| Crystal | Space group | System | Functional | Surface energy σ [J/m2] | measured |
|---|---|---|---|---|---|
| α-Ti | P63/mmc | (11-20) surface, 5.9 Å film | DFT-PBE | 1.9 | Ti (P63/mmc): mean surface energy 1.7 J/m² |